First-principles data

crystal & system & theory & remark & adsorption energy (negative if bound) [eV] \\
\hline
Mo(N(CH3)2)4 adsorbed on Mo(321) precovered with 10.8 O per nm² & 1.67 nm² cell & optB88-vdW//rev-vdW-DF2 & the same calculation in rev-vdW-DF2 missed its lab check on clean surfaces; the layer rearranges into a higher form than its reference, and a lower one may exist & -3.60 \\
N2H4 on clean monoclinic HfO2(001) & molecular adsorption, coverage 0.95 nm⁻² & r2SCAN+rVV10 in VASP & the surface is metastable, as it has a lower form & -2.17 \\